First-principles data

formula	system	functional	remark	result
In-Ga-Zn oxide (amorphous, 4:1:1 metal atomic ratio)	O atom (bonded to 2 In, 1 Ga and 1 Zn at 1.88 to 2.33 Å), undefected host, quenched structure no. 1	HSE06 on r2SCAN geometries	such values missed their lab check; a learned potential made the glass	¹⁷O C_Q 4.01 MHz
a-InGaZnO4 at a low density of 5.53 g/cm³	O atom (bonded to 2 In, 1 Ga and 1 Zn; 3.77 Å from the defect) at interstitial H (charge +1; as a hydroxyl; nearest metals Zn at 2.5 Å, Zn at 2.5 Å, In at 2.8 Å, Zn at 3.4 Å and In at 3.5 Å)	LAK on r2SCAN geometries	such values missed their lab check; a learned potential made the glass	¹⁷O C_Q 2.95 MHz
In-Ga-Zn oxide (amorphous, 4:2:3 metal atomic ratio)	O atom (bonded to 3 In and 1 Ga; 3.08 Å from the defect) at an O vacancy holding one H (charge -1; as H on metal; the missing O was bonded to 2 In and 2 Zn; nearest metals In at 2.1 Å, Zn at 2.2 Å, Zn at 2.3 Å, In at 2.4 Å and In at 2.8 Å)	HSE06 on r2SCAN geometries	such values missed their lab check; a learned potential made the glass; it may ionize in a larger cell; metals trap two of the electrons, and in HSE06 such forms are almost never as stable as charge +1; the sign means little, as η is near 1	¹⁷O C_Q -2.90 MHz
In-Ga-Zn oxide (amorphous, 1:1:4 metal atomic ratio)	O atom (bonded to 2 In and 2 Zn; 2.99 Å from the defect) at an O vacancy (charge +2; the missing O was bonded to 1 In, 1 Ga and 2 Zn; nearest metals Ga at 2.0 Å, Zn at 2.1 Å, Zn at 2.6 Å, In at 2.7 Å and Zn at 3.2 Å)	LAK on r2SCAN geometries	such values missed their lab check; a learned potential made the glass; includes a lasting rearrangement of the glass	¹⁷O C_Q 3.67 MHz
In-Ga-Zn oxide (amorphous, 5:1:6 metal atomic ratio)	O atom (bonded to 1 Ga and 3 Zn; 3.35 Å from the defect) at an O vacancy holding one H (charge -1; as H on metal; the missing O was bonded to 2 In and 2 Zn; nearest metals Zn at 2.0 Å, Zn at 2.1 Å, In at 2.1 Å, In at 2.3 Å and In at 3.7 Å)	LAK on r2SCAN geometries	such values missed their lab check; a learned potential made the glass; metals trap two of the electrons, and in HSE06 such forms are almost never as stable as charge +1; includes a lasting rearrangement of the glass	¹⁷O C_Q -2.20 MHz
In-Ga-Zn oxide (amorphous, 3:1:1 metal atomic ratio)	O atom (bonded to 2 In and 1 Ga; 3.29 Å from the defect) at interstitial H (charge +1; as a hydroxyl; nearest metals In at 2.6 Å, In at 2.7 Å, In at 2.8 Å, Ga at 2.8 Å and In at 3.0 Å)	LAK on r2SCAN geometries	such values missed their lab check; a learned potential made the glass	¹⁷O C_Q 5.49 MHz
gallium zinc oxide (amorphous, 1 Ga per 2 Zn)	O atom (bonded to 4 Zn at 1.93 to 2.22 Å), undefected host, quenched structure no. 1	r2SCAN with semicore states	such values missed their lab check; a learned potential made the glass	¹⁷O C_Q 3.27 MHz
amorphous In-Ga-Zn oxide (In:Ga:Zn = 2:1:1)	O atom (bonded to 1 In, 1 Ga and 2 Zn; 3.26 Å from the defect) at an O vacancy (charge 0; the missing O was bonded to 2 In and 2 Zn; nearest metals Zn at 1.6 Å, In at 1.9 Å, In at 2.2 Å, Zn at 2.4 Å and In at 3.5 Å)	r2SCAN meta-GGA	such values missed their lab check; a learned potential made the glass	¹⁷O C_Q -1.42 MHz; η (EFG) 0.36
In-Ga-Zn oxide (amorphous, 3:1:2 metal atomic ratio)	O atom (bonded to 1 In, 1 Ga and 1 Zn; to 2 In, 1 Ga and 1 Zn without the defect; 2.42 Å from the defect) at an O vacancy (charge 0; the missing O was bonded to 2 In and 1 Ga; nearest metals In at 1.5 Å, In at 1.6 Å, Ga at 2.9 Å, Ga at 3.1 Å and In at 3.4 Å)	r2SCAN meta-GGA	such values missed their lab check; a learned potential made the glass; it may ionize in a larger cell; includes a lasting rearrangement of the glass	¹⁷O C_Q 4.74 MHz; η (EFG) 0.13
amorphous In-Ga-Zn oxide (In:Ga:Zn = 1:4:1)	O atom (bonded to 1 In and 2 Ga; 2.68 Å from the defect) at interstitial H (charge +1; as a hydroxyl; nearest metals In at 2.4 Å, Ga at 2.5 Å, Ga at 2.6 Å, Ga at 2.8 Å and Ga at 3.0 Å)	LAK on r2SCAN geometries	such values missed their lab check; a learned potential made the glass	¹⁷O C_Q 5.34 MHz
indium gallium oxide (amorphous, 3 In per 1 Ga)	O atom (bonded to 1 In and 2 Ga at 1.82 to 2.08 Å), undefected host, quenched structure no. 4	r2SCAN with semicore states	such values missed their lab check; a learned potential made the glass	¹⁷O C_Q 5.08 MHz
amorphous In-Ga-Zn oxide (In:Ga:Zn = 1:3:6)	O atom (bonded to 4 Zn; 3.34 Å from the defect) at an O vacancy (charge 0; the missing O was bonded to 1 Ga and 3 Zn; nearest metals Ga at 1.6 Å, Zn at 1.6 Å, Zn at 1.9 Å, Zn at 2.5 Å and Zn at 3.3 Å)	r2SCAN meta-GGA	such values missed their lab check; a learned potential made the glass	¹⁷O C_Q -1.03 MHz; η (EFG) 0.65
amorphous In-Ga-Zn oxide (In:Ga:Zn = 5:1:3)	O atom (bonded to 1 In, 1 Ga and 2 Zn at 1.84 to 2.12 Å), defect-free, quenched sample 4	r2SCAN with semicore states	such values missed their lab check; a learned potential made the glass	¹⁷O C_Q -2.50 MHz
amorphous In-Zn oxide (In:Zn = 1:3)	O atom (bonded to 2 In and 2 Zn at 2.01 to 2.14 Å), defect-free, quenched sample 2	LAK on r2SCAN geometries	such values missed their lab check; a learned potential made the glass	¹⁷O C_Q -2.17 MHz
In-Ga-Zn oxide (amorphous, 1:2:1 metal atomic ratio)	O atom (bonded to 4 In; 2.54 Å from the defect) at interstitial H (charge +1; as a hydroxyl; nearest metals Ga at 2.4 Å, In at 2.6 Å, In at 2.7 Å, In at 2.9 Å and In at 3.0 Å)	HSE06 on r2SCAN geometries	such values missed their lab check; a learned potential made the glass	¹⁷O C_Q 1.99 MHz
In-Ga-Zn oxide (amorphous, 1:3:2 metal atomic ratio)	O atom (bonded to 1 In and 3 Zn at 1.97 to 2.09 Å), undefected host, quenched structure no. 4	r2SCAN with semicore states	such values missed their lab check; a learned potential made the glass	¹⁷O C_Q -2.38 MHz
indium zinc oxide (amorphous, 5 In per 1 Zn)	O atom (bonded to 4 In at 2.07 to 2.20 Å), undefected host, quenched structure no. 1	LAK on r2SCAN geometries	such values missed their lab check; a learned potential made the glass	¹⁷O C_Q -2.79 MHz
amorphous In-Ga oxide (In:Ga = 1:1)	O atom (bonded to 1 In and 2 Ga; 2.75 Å from the defect) at interstitial H (charge -1; as H on metal; nearest metals Ga at 1.7 Å, Ga at 2.2 Å, In at 2.3 Å, In at 2.9 Å and Ga at 3.1 Å)	HSE06 on r2SCAN geometries	such values missed their lab check; a learned potential made the glass; usually not the lowest form at this charge; includes a lasting rearrangement of the glass	¹⁷O C_Q 5.64 MHz
Ga2O3 (amorphous)	O atom (bonded to 2 Ga; to 3 Ga without the defect; 1.43 Å from the defect) at interstitial H (charge -1; as a hydroxyl; nearest metals Ga at 2.5 Å, Ga at 2.6 Å, Ga at 2.6 Å, Ga at 2.7 Å and Ga at 3.0 Å)	HSE06 on r2SCAN geometries	such values missed their lab check; a learned potential made the glass; metals trap two of the electrons, and in HSE06 such forms are almost never as stable as charge +1	¹⁷O C_Q -5.81 MHz
In2O3 (amorphous)	O atom (bonded to 3 In; 3.46 Å from the defect) at an O vacancy holding two H (charge 0; as two H on metals; the missing O was bonded to 4 In; nearest metals In at 2.0 Å, In at 2.1 Å, In at 2.9 Å, In at 3.2 Å and In at 3.6 Å)	r2SCAN meta-GGA	such values missed their lab check; a learned potential made the glass; the structure isn't a minimum in HSE06	¹⁷O C_Q 4.31 MHz; η (EFG) 0.34
amorphous In-Ga-Zn oxide (In:Ga:Zn = 10:1:1)	O atom (bonded to 2 In and 1 Ga at 1.87 to 2.19 Å), defect-free, quenched sample 3	r2SCAN with semicore states	such values missed their lab check; a learned potential made the glass	¹⁷O C_Q 3.07 MHz
gallium zinc oxide (amorphous, 2 Ga per 1 Zn)	O atom (bonded to 2 Ga and 1 Zn at 1.84 to 1.93 Å), undefected host, quenched structure no. 1	r2SCAN with semicore states	such values missed their lab check; a learned potential made the glass	¹⁷O C_Q 5.41 MHz
In-Ga-Zn oxide (amorphous, 1:1:2 metal atomic ratio)	O atom (bonded to 2 In and 2 Zn at 1.92 to 2.18 Å), undefected host, quenched structure no. 5	HSE06 on r2SCAN geometries	such values missed their lab check; a learned potential made the glass	¹⁷O C_Q -2.43 MHz
In-Ga-Zn oxide (amorphous, 2:2:1 metal atomic ratio)	O atom (bonded to 1 In and 2 Ga; 4.00 Å from the defect) at interstitial H (charge -1; as H on metal; nearest metals In at 2.0 Å, Ga at 2.1 Å, In at 2.2 Å, Ga at 2.6 Å and Ga at 3.0 Å)	LAK on r2SCAN geometries	such values missed their lab check; a learned potential made the glass; usually not the lowest form at this charge	¹⁷O C_Q -4.20 MHz